Compound, Space group, Functional, Minimum distance from In to its nearest neighbors [angstrom], Longest In bond length in the first coordination shell [angstrom]
InGaAs2, Cm, PBEsol, 2.598, 2.654
Sc4In3YN8, "Pm, No. 6", r2SCAN, 2.276, 2.372